Simulation summary

Cu2SO3 (No. 14), +0.8% biaxial strain in the (010) plane by HSE06 hybrid DFT => calculated direct band gap 3.472 eV, median photon energy of the optical transitions 8.491 eV
NbTiSc2Ge2 (No. 115), -1.5% biaxial strain in the (001) plane by PET-OMAD-S (machine-learned potential) => volume per atom 17.9 A^3/atom
CaPtGa6 (P4/mmm), +1% biaxial strain in the (001) plane by r2SCAN meta-GGA => volume per atom 19.0 A^3/atom
Zn8S6TeSe (Pm) by WC (remark: doubtful: it includes the strain energy of another functional's geometry) => ΔH_f -0.77 eV atom⁻¹
AuCs5O2Se (No. 123) by MACE-MPA-0 (machine-learned potential) => volume per atom 38.9 A^3/atom
IrRbS2 (No. 194) by HSE06 hybrid DFT => calculated E_g 2.26 eV
CoSc2Mg2 (No. 139), at 8 GPa by DFT (PBEsol) => spin polarization P close to the Fermi level 0.19 %, magnetocrystalline anisotropy energy (positive for an easy axis) 0.001 meV atom⁻¹, K_MCA (> 0 for an easy axis) 0.006 MJ/m³, orbital contribution to the magnetic moment of the most magnetic element 0.027 Bohr magnetons
MnRu2Ga (R-3m), -1.5% biaxial strain in the (10-10) plane by HSE12s => calculated E_g 0.00 eV
Rh2CoNiAl4 (P4/mmm) by DFT-LDA (remark: doubtful: it includes the strain energy of another functional's geometry) => ΔH_f -0.86 eV atom⁻¹
SnUS (No. 129) by DFT (PBEsol) => magnetic moment per atom 0.74 μB/atom
Zr6TiV3Ag2 (Cmcm) by DFT (PBEsol) (remark: not the ground state; doubtful: the run may have ended in a false, metastable or unconverged electronic or spin state) => magnetic moment per atom 0.00 μB/atom
palmierite-type V2Sr3O8 by GW (G0W0 from PBE) => calculated direct band gap 6.345 eV [experimental value: optical gap = 3.85 eV (rhombohedral, fundamental absorption boundary, optical absorption)]
NbAlLu2O7 (No. 8), -0.8% biaxial strain in the (001) plane by vdW-DF-cx => calculated E_g 3.99 eV
CrAsS4, nanosheet, on the lattice of CrPS4 by rev-vdW-DF2 => magnetic moment per atom 0.50 μB/atom
VNb8 (No. 139), -0.8% uniaxial strain along [001] by r2SCAN meta-GGA => mean ε_trans 0.282 %
PtFeBaP2 (No. 22), -4.5% uniaxial strain along [110] by DFT (PBEsol) => magnetic moment per atom 0.00 μB/atom
In4AuAg (No. 38) by r2SCAN meta-GGA => DOS near E_F (about ±0.4 eV) 0.329 states/eV per atom
Os2Y (No. 227) by PET-OMat-S (machine-learned potential) => lowest zone-center optical phonon frequency (negative if imaginary) 40.64 cm-1
B2 RuTa by HSE06 hybrid DFT => DOS near E_F (about ±0.2 eV) 1.220 states/eV per atom, mean Fermi velocity ⟨v_F⟩ 4.106 10⁵ m/s
ZnCaO2 (No. 59) by rigid-ion Morse (force field) => volume per atom 11.4 A^3/atom
Zn2InSb2 (I4/mmm) by vdW-DF3-opt1 => DOS near E_F (about ±0.2 eV) 0.345 states/eV per atom
AuHfSi2 (No. 129) by BLYP => DOS near E_F (about ±0.2 eV) 0.436 states/eV per atom
Ga2In2BSb5 (No. 160) by PET-OMAD-S (machine-learned potential) => volume per atom 28.6 A^3/atom
CrRb2Cl2Br2 (No. 139), spins alternating (001) planes by HSE06 hybrid DFT => magnetic moment per atom 0.00 μB/atom